DFT (r2SCAN) gives ScAuGe (P6_3mc, No. 186) a calculated energy gap including spin-orbit interaction of 0.00 eV. DFT (r2SCAN) gives La5Pt2Ge5 (C2/m, No. 12) a calculated energy gap including spin-orbit interaction of 0.00 eV. DFT (r2SCAN) predicts that MnIr3Al2 (P4/mmm, No. 123) has a calculated energy gap including spin-orbit interaction of 0.00 eV. Measurements on EuPt4Ge12 (Im-3) find a band gap of 0 eV (filled skutterudite, a metal, no gap). DFT (r2SCAN) predicts that filled skutterudite EuPt4Ge12 has a calculated energy gap including spin-orbit interaction of 0.00 eV. DFT (r2SCAN) gives Hf2FeRu (P4/mmm, No. 123) a calculated energy gap including spin-orbit interaction of 0.00 eV. DFT (r2SCAN) predicts that BaPdInSn (R3m, No. 160) has a calculated energy gap including spin-orbit interaction of 0.00 eV. hybrid DFT (HSE06) predicts that MgGaTe3 (P21/m) has a calculated energy gap including spin-orbit interaction of 0.00 eV. DFT (r2SCAN) gives CaMg2Au2Al2 (R-3m, No. 166) a calculated energy gap including spin-orbit interaction of 0.00 eV. r2SCAN+rVV10 gives BaTeSe2 (C222, No. 21) a calculated energy gap including spin-orbit interaction of 0.00 eV. DFT (r2SCAN) gives RhPt2Zn3 (P4/mmm, No. 123) a calculated energy gap including spin-orbit interaction of 0.00 eV. r2SCAN+rVV10 predicts that TiNiBi (Pmma, No. 51) has a calculated energy gap including spin-orbit interaction of 0.00 eV. r2SCAN+rVV10 predicts that Tl2CuAuSe4 (I-4, No. 82) has a calculated energy gap including spin-orbit interaction of 0.00 eV. DFT (r2SCAN) predicts that Li3Hg (Fm-3m) has a calculated energy gap including spin-orbit interaction of 0.00 eV. DFT (r2SCAN) predicts that AgHg6F12 (R-3, No. 148) has a calculated energy gap including spin-orbit interaction of 0.00 eV. DFT (r2SCAN) gives HfZrNiP (P2_1/m, No. 11) a calculated energy gap including spin-orbit interaction of 0.00 eV. DFT (r2SCAN) gives Pt2Cu5Au2 (C2/m, No. 12) a calculated energy gap including spin-orbit interaction of 0.00 eV. DFT (r2SCAN) predicts that V6PtIn (Pm-3, No. 200) has a calculated energy gap including spin-orbit interaction of 0.00 eV. DFT (r2SCAN) predicts that WMnAl2 (P4mm, No. 99) has a calculated energy gap including spin-orbit interaction of 0.00 eV. DFT (r2SCAN) predicts that CeAgPb (P6_3mc, No. 186) has a calculated energy gap including spin-orbit interaction of 0.00 eV. DFT (r2SCAN) gives La2RuIr3P4 (P-4m2, No. 115) a calculated energy gap including spin-orbit interaction of 0.00 eV. r2SCAN+rVV10 predicts that KCdPu2Br8 (P2/m) has a calculated energy gap including spin-orbit interaction of 0.00 eV. hybrid DFT (HSE06) gives La5AsTe5 (C2/m) a calculated energy gap including spin-orbit interaction of 0.00 eV. DFT (r2SCAN) predicts that AcFePdH6 (P-6m2, No. 187) has a calculated energy gap including spin-orbit interaction of 0.00 eV. r2SCAN+rVV10 gives RbAgPuSe2S (P21/m) a calculated energy gap including spin-orbit interaction of 0.09 eV.